Simulation summary

At the MACE-MPA-0+D3(BJ) (machine-learned potential) level, ordered In0.4Ga0.4Al0.2As0.4P0.6 [Cm] shows a longitudinal wave velocity of the polycrystalline aggregate of 5.243 km/s, a S-wave velocity of the polycrystalline material of 2.775 km/s and a Debye temperature Θ_D from the average sound velocity of 323.0 K.

According to GGA-PBEsol, B4AsP3 [P63mc] has a longitudinal wave velocity of the polycrystalline aggregate of 10.06 km/s, a S-wave velocity of the polycrystalline material of 6.511 km/s and a Debye temperature Θ_D from the average sound velocity of 928.1 K.

According to GGA-PBEsol, ordered Sr0.5Ca0.5LaPd2As2 [C2/m] has a longitudinal wave velocity of the polycrystalline aggregate of 4.298 km/s, a S-wave velocity of the polycrystalline material of 2.221 km/s and a Debye temperature Θ_D from the average sound velocity of 265.0 K.

At the r²SCAN level, Ba4Si3GeO12 [P1] shows a longitudinal wave velocity of the polycrystalline aggregate of 4.666 km/s, a S-wave velocity of the polycrystalline material of 2.552 km/s and a Debye temperature Θ_D from the average sound velocity of 333.9 K.

According to r²SCAN, Ta3Ag2Au [C2/m] has a longitudinal wave velocity of the polycrystalline aggregate of 4.212 km/s, a S-wave velocity of the polycrystalline material of 2.063 km/s and a Debye temperature Θ_D from the average sound velocity of 266.9 K.

According to GGA-PBEsol, HfV2PtS8 [C2/m] has a longitudinal wave velocity of the polycrystalline aggregate of 3.894 km/s, a S-wave velocity of the polycrystalline material of 2.196 km/s and a Debye temperature Θ_D from the average sound velocity of 273.8 K.

At the GGA-PBEsol level, MoNbNi [Ima2] shows a longitudinal wave velocity of the polycrystalline aggregate of 6.304 km/s, a S-wave velocity of the polycrystalline material of 3.289 km/s and a Debye temperature Θ_D from the average sound velocity of 449.7 K.

According to PET-MAD-S 1.6 (machine-learned potential), VRuP [F-43m] has a longitudinal wave velocity of the polycrystalline aggregate of 6.693 km/s, a S-wave velocity of the polycrystalline material of 3.405 km/s and a Debye temperature Θ_D from the average sound velocity of 461.1 K.

According to HSEsol, CuGaSeS [Cc] has a longitudinal wave velocity of the polycrystalline aggregate of 5.008 km/s, a S-wave velocity of the polycrystalline material of 2.655 km/s and a Debye temperature Θ_D from the average sound velocity of 326.6 K.

According to GGA-PBEsol, In3AlAs2SbP [Cm] has a longitudinal wave velocity of the polycrystalline aggregate of 4.308 km/s, a S-wave velocity of the polycrystalline material of 2.335 km/s and a Debye temperature Θ_D from the average sound velocity of 257.0 K.

At the GGA-PBEsol level, Ta6Cr2FeCo3 [Immm] shows a longitudinal wave velocity of the polycrystalline aggregate of 4.944 km/s, a S-wave velocity of the polycrystalline material of 2.381 km/s and a Debye temperature Θ_D from the average sound velocity of 330.2 K.

According to GGA-PBEsol, Nb6PtAu [Pm-3] has a longitudinal wave velocity of the polycrystalline aggregate of 5.302 km/s, a S-wave velocity of the polycrystalline material of 2.684 km/s and a Debye temperature Θ_D from the average sound velocity of 347.9 K.

According to SevenNet-0 (machine-learned potential), TaPtAl [F-43m] has a longitudinal wave velocity of the polycrystalline aggregate of 4.233 km/s, a S-wave velocity of the polycrystalline material of 1.601 km/s and a Debye temperature Θ_D from the average sound velocity of 203.9 K.

According to GGA-PBEsol, Ca2Cu3Ga [Cm] has a longitudinal wave velocity of the polycrystalline aggregate of 4.357 km/s, a S-wave velocity of the polycrystalline material of 2.183 km/s and a Debye temperature Θ_D from the average sound velocity of 276.3 K.

According to SevenNet-l3i5 (machine-learned potential), MnZn12 [Im-3] has a longitudinal wave velocity of the polycrystalline aggregate of 3.367 km/s, a S-wave velocity of the polycrystalline material of 1.113 km/s and a Debye temperature Θ_D from the average sound velocity of 152.0 K.

According to GGA-PBEsol, Sr6SnGeNF [F-43m] has a longitudinal wave velocity of the polycrystalline aggregate of 4.298 km/s, a S-wave velocity of the polycrystalline material of 2.679 km/s and a Debye temperature Θ_D from the average sound velocity of 293.8 K.

According to HSE, ordered BaMg1.5Cd0.5Sb2 [C222] has a longitudinal wave velocity of the polycrystalline aggregate of 3.376 km/s, a S-wave velocity of the polycrystalline material of 1.783 km/s and a Debye temperature Θ_D from the average sound velocity of 189.3 K.

According to GGA-PBEsol, K2ThSnSe3S [Pm] has a longitudinal wave velocity of the polycrystalline aggregate of 3.592 km/s, a S-wave velocity of the polycrystalline material of 2.045 km/s and a Debye temperature Θ_D from the average sound velocity of 218.9 K.

At the SevenNet-l3i5 (machine-learned potential) level, YPd7 [Fm-3m] shows a longitudinal wave velocity of the polycrystalline aggregate of 4.562 km/s, a S-wave velocity of the polycrystalline material of 2.108 km/s and a Debye temperature Θ_D from the average sound velocity of 277.2 K.

At the PET-MAD-S 1.6 (machine-learned potential) level, Ba2GaNbO6 [Fm-3m] shows a longitudinal wave velocity of the polycrystalline aggregate of 6.539 km/s, a S-wave velocity of the polycrystalline material of 3.772 km/s and a Debye temperature Θ_D from the average sound velocity of 528.4 K.

According to HSE, Zr3Pt [Pm-3n] has a longitudinal wave velocity of the polycrystalline aggregate of 4.243 km/s, a S-wave velocity of the polycrystalline material of 1.633 km/s and a Debye temperature Θ_D from the average sound velocity of 203.0 K.

At the GGA-PBEsol level, ordered LiMg0.5Zn0.25Cd0.25As [I-42m] shows a longitudinal wave velocity of the polycrystalline aggregate of 5.015 km/s, a S-wave velocity of the polycrystalline material of 3.037 km/s and a Debye temperature Θ_D from the average sound velocity of 375.0 K.

According to GGA-PBEsol, TaMo2WN4 [Amm2] has a longitudinal wave velocity of the polycrystalline aggregate of 7.090 km/s, a S-wave velocity of the polycrystalline material of 3.901 km/s and a Debye temperature Θ_D from the average sound velocity of 598.4 K.

At the GGA-PBEsol level, Ag2AlInO4 [C2/m] (remark: doubtful: it relaxed to a cell whose proportions differ from the given one's by over 8%) shows a longitudinal wave velocity of the polycrystalline aggregate of 5.403 km/s, a S-wave velocity of the polycrystalline material of 2.546 km/s and a Debye temperature Θ_D from the average sound velocity of 365.1 K.

At the r²SCAN level, Ga3BN4 [P-43m] shows a longitudinal wave velocity of the polycrystalline aggregate of 8.553 km/s, a S-wave velocity of the polycrystalline material of 5.019 km/s and a Debye temperature Θ_D from the average sound velocity of 773.3 K.

According to GGA-PBEsol, YScAg2 [P4/mmm] has a longitudinal wave velocity of the polycrystalline aggregate of 4.210 km/s, a S-wave velocity of the polycrystalline material of 2.076 km/s and a Debye temperature Θ_D from the average sound velocity of 250.8 K.

At the GGA-PBEsol level, WGeSi [C2/c] shows a longitudinal wave velocity of the polycrystalline aggregate of 5.565 km/s, a S-wave velocity of the polycrystalline material of 3.030 km/s and a Debye temperature Θ_D from the average sound velocity of 416.1 K.

According to SevenNet-0 (machine-learned potential), Co2FePb [Fm-3m] has a longitudinal wave velocity of the polycrystalline aggregate of 4.140 km/s, a S-wave velocity of the polycrystalline material of 1.427 km/s and a Debye temperature Θ_D from the average sound velocity of 200.3 K.

According to GGA-PBEsol, Mg6TiNb2Pb3 [C2/m] has a longitudinal wave velocity of the polycrystalline aggregate of 4.430 km/s, a S-wave velocity of the polycrystalline material of 2.552 km/s and a Debye temperature Θ_D from the average sound velocity of 310.4 K.

At the GGA-PBEsol level, LaEuPo2 [P4/mmm] shows a longitudinal wave velocity of the polycrystalline aggregate of 3.020 km/s, a S-wave velocity of the polycrystalline material of 1.663 km/s and a Debye temperature Θ_D from the average sound velocity of 168.7 K.

According to r²SCAN, BaAg2HfSeS3 [P1] has a longitudinal wave velocity of the polycrystalline aggregate of 3.059 km/s, a S-wave velocity of the polycrystalline material of 1.496 km/s and a Debye temperature Θ_D from the average sound velocity of 168.7 K.

According to GGA-PBEsol, Ta2WNbC2 [Pm] has a longitudinal wave velocity of the polycrystalline aggregate of 5.886 km/s, a S-wave velocity of the polycrystalline material of 3.311 km/s and a Debye temperature Θ_D from the average sound velocity of 462.9 K.